Calculated properties

[HSE06] Si vacancy (V_Si) near the SiO2/4H-SiC(11-20) interface, 0.7 Å into the 4H-SiC from interface 1, at a site bonded to 3 C + 1 O (remark: one site in one model; the defect moves or rebonds away from this site; its rebonding leaves an atom further out short of a bond; this method missed its lab check): C-13 isotropic hyperfine constant (A_iso) on the maximum-spin atom, charge state -1 = 105.6 MHz